We ran r2SCAN molecular dynamics on the recoil ejection of GeBr from the surface of pristine Ge(100) in the p(2×2) buckled-dimer reconstruction after an uptake of 6.3 Br atoms nm⁻² (GeBr with 3 Ge-Ge bonds to the surface given a translational kick straight out along the normal, its Ge starting 2.18 Å under the highest atom, in a 1.28 nm² cell at 0 K) (remark: not checked against measurements) and found that its estimated asymptotic outward kinetic energy of GeBr for an initial recoil energy of 7.012 eV is 0.21 eV.